Computed values

Vashishta (force field) run on 3C-SiC (F-43m), -3% uniaxial strain along [110] finished: lowest zone-center optical phonon frequency (negative if imaginary) = 900.6 cm⁻¹